Calculated properties

* (2×1)-reconstructed Si(100) carrying one F on every dimer atom, etch step (*Ge)SiF3 + *Ge-F → *Ge + *Ge + SiF4(g) (SiF4 leaving, with a neighbour's F; once the site has reacted with 2 F2; Ge in place of three of the site's Si neighbours), surface area of 1.18 nm² per cell: r2SCAN+rVV10 (remark: not checked against measurements) ΔEr for forming the adsorbed products, before they desorb -0.51 eV
* reaction Ti(CH3CH(CH3)O)4(NH3)* → Ti(CH3CH(CH3)O)4* + NH3* on N/Ti-terminated TiN(100): rev-vdW-DF2 (remark: this method puts whole depositions too far uphill) surface reaction energy ΔE, each adsorbate in its own cell -0.36 eV
* the reaction Si2H6* → SiH3SiH2* + H* on Si-terminated tetragonal MoSi2(112) precovered with 4.0 N(CH3)2 per nm², 1.24 nm² cell: RPBE//rev-vdW-DF2 (remark: not checked against measurements) surface reaction energy ΔE, each adsorbate in its own cell 0.21 eV
* amorphous HfO2 with 6.7 OH per nm², reaction O-H* + HfCp2Cl2 → O-Hf(C5H5)2Cl* + HCl (HfCp2Cl2 = dichlorobis(cyclopentadienyl)hafnium) at a full inhibitor layer of acetic acid (bound by AcOH + OH* → C2H3O2* + H2O; 6.7 per nm²), less one molecule per cell,, 1.19 nm² cell: HSE06-D3(BJ)//r2SCAN+rVV10 (remark: not checked against measurements; a surface atom is drawn up, over an unknown barrier; one patch of a glass that a learned potential made) reaction energy with the products still adsorbed, referenced to the separated reactants 0.16 eV, reaction energy between isolated reactants and isolated products 0.45 eV
* α-cristobalite SiO2(101) with 4.9 single silanols per nm², reaction O-H* + BCl3 → O-BCl2* + HCl (first ligand exchange), 1.63 nm² cell: ωB97M-V//r2SCAN+rVV10 with a CCSD(T) cluster correction (remark: not checked against measurements; other bonds change too) energy of the separated products relative to the separated reactants -0.69 eV, E(adsorbed products) − E(separated reactants), before desorption -1.05 eV, product desorption energy 0.36 eV
* elementary step SiI* + H* → HI* + Si* on Mo5Si3(110) with Si termination: optB88-vdW//rev-vdW-DF2 (remark: not checked against measurements) surface reaction energy ΔE, each adsorbate in its own cell 1.71 eV
* the reaction CH2C(CH2)NCCH2* → CH2C(CH2)N* + CH2C* on Al-terminated θ-CuAl2(001): RPBE//rev-vdW-DF2 (remark: not checked against measurements; the surface itself rearranges) surface reaction energy ΔE, each adsorbate in its own cell -0.63 eV
* Al–Cl bond cleavage in adsorbed AlCl on W(110), leaving Al* and Cl*: rev-vdW-DF2 (remark: this method puts whole depositions too far uphill) surface reaction energy ΔE, each adsorbate in its own cell -0.16 eV
* splitting of Ir(CH2CHCH2)(CO)3* into co-products Ir(CO)3* and CH2CHCH2* on the (111) face of iridium: r2SCAN+rVV10//rev-vdW-DF2 (remark: this method puts whole depositions too far uphill; a bond is so stretched that an adsorbate may be little more than its pieces; a ligand is bound by another atom than usual) surface reaction energy ΔE, each adsorbate in its own cell -0.44 eV
* the reaction Hf(CH3)2(Cp)* → Hf(CH3)(Cp)* + CH3* on Si-terminated HfSi(210) (axes b < c < a): RPBE//rev-vdW-DF2 (remark: this method puts whole depositions too far uphill) surface reaction energy ΔE, each adsorbate in its own cell 0.38 eV
* reaction SiCH3* → CH3* + Si* on Co/Si-terminated CoSi(100) precovered with 7.7 O per nm², in-plane cell area 1.17 nm²: r2SCAN+rVV10//rev-vdW-DF2 (remark: not checked against measurements; the surface itself rearranges; the energy of spin polarization is rev-vdW-DF2's; the layer rearranges into a lower form than its reference; the layer has a lower arrangement that the search missed; the slab's lower magnetic state isn't used) surface reaction energy ΔE, each adsorbate in its own cell 0.06 eV
* Al(C2H5)2Br(ads) → Al(C2H5)Br(ads) + C2H5(ads) on mixed-terminated (Al/Sc) Al3Sc(111): r2SCAN+rVV10//rev-vdW-DF2 (remark: this method puts whole depositions too far uphill) surface reaction energy ΔE, each adsorbate in its own cell -0.20 eV
* SiO2 glass with six Si atoms per OH group (represented by Si36O75H6), reaction Si-O + H2O → Si-OH + H-O of one molecule with one Si-O bond, for cleavage of one 1.64 Å bond selected for a low transition-state energy, where the attacked Si has 4 O neighbors and the departing O has 2 Si neighbors, with an Si–O–Si angle of 120°: r2SCAN+rVV10 (remark: this method missed its lab check on reaction energies; the glass is a bond-switching model) reaction energy ΔE referenced to the isolated molecule and the bare glass, negative if favorable -0.50 eV
* reaction RuO(cymene)* → RuO* + cymene* on Ru(0001), cymene: p-cymene: RPBE//rev-vdW-DF2 (remark: this method puts whole depositions too far uphill) surface reaction energy ΔE, each adsorbate in its own cell 0.37 eV
* MoI3(a) → MoI2(a) + I(a) on the Mo(110) facet: r2SCAN+rVV10//rev-vdW-DF2 (remark: this method puts whole depositions too far uphill; a bond is so stretched that an adsorbate may be little more than its pieces) surface reaction energy ΔE, each adsorbate in its own cell -0.31 eV
* SiO* dissociation to O* and Si* on the Al/Co-terminated CoAl(110) surface: rev-vdW-DF2 (remark: not checked against measurements) surface reaction energy ΔE, each adsorbate in its own cell -0.05 eV
* reaction Ti(N(CH3)2)2* → Ti(N(CH3)2)* + N(CH3)2* on Si/Ti-terminated C54-TiSi2(131) (axes a < b < c): optB88-vdW//rev-vdW-DF2 (remark: this method puts whole depositions too far uphill) surface reaction energy ΔE, each adsorbate in its own cell 1.09 eV
* decomposition SiCl2I* → SiClI* + Cl* over Ni-terminated δ-Ni2Si(100), indexed with b < a < c: RPBE//rev-vdW-DF2 (remark: not checked against measurements; a bond is so stretched that an adsorbate may be little more than its pieces; an adsorbate has partly split) surface reaction energy ΔE, each adsorbate in its own cell -0.26 eV
* Al(CH3CH(CH2)CH3)Cp* → Al(CH3CH(CH2)CH3)* + Cp* on Al/Ni-terminated NiAl(110) (* = adsorbed): RPBE//rev-vdW-DF2 (remark: this method puts whole depositions too far uphill) surface reaction energy ΔE, each adsorbate in its own cell 0.05 eV
* amorphous Ta2O5 with 4.7×10¹⁴ OH/cm², reaction [C4H9S]* + Ru(EtCp)2 → EtCp* + [C4H9S]Ru(EtCp) (Ru(EtCp)2 = bis(ethylcyclopentadienyl)ruthenium) at a full inhibitor layer of butanethiol (bound by BuSH + OH* → C4H9S* + H2O; 3.1 per nm²), A = 1.27 nm² per cell: HSE06-D3(BJ)//r2SCAN+rVV10 (remark: not checked against measurements; one patch of a glass that a learned potential made; the separated products may be too high; the slab has a lower form) reaction energy between isolated reactants and isolated products 1.69 eV
* SiHCl(a) → SiCl(a) + H(a) on the Rh(211) facet: r2SCAN+rVV10//rev-vdW-DF2 (remark: not checked against measurements; the slab's lower magnetic state isn't used) surface reaction energy ΔE, each adsorbate in its own cell -1.26 eV
* amorphous-phase MgAl2O4, reaction Mg-O + H2O → Mg-OH + H-O of one molecule with one Mg-O bond, single typical site, bond length 2.2 Å, first shell of target Mg: 5 O, of leaving O: 2 Al and 2 Mg, angles to the bond at O: 90°, 95°, 106°: rev-vdW-DF2 on r2SCAN+rVV10 geometries (remark: the same calculation in r2SCAN+rVV10 missed its lab check on reaction energies; a learned potential made the glass; other bonds change too; the search is unsure in glasses with a metal) reaction energy ΔE referenced to the isolated molecule and the bare glass, negative if favorable 0.60 eV
* TiH(CH3)Cl2* dissociation to Ti(CH3)Cl2* + H* on the (110) face of the γ phase of TiAl, Al-terminated: optB88-vdW//rev-vdW-DF2 (remark: this method puts whole depositions too far uphill) surface reaction energy ΔE, each adsorbate in its own cell 0.04 eV
* SiCl3F_ads → SiCl2F_ads + Cl_ads on silicon-terminated CoSi2(111): r2SCAN+rVV10//rev-vdW-DF2 (remark: not checked against measurements) surface reaction energy ΔE, each adsorbate in its own cell -0.98 eV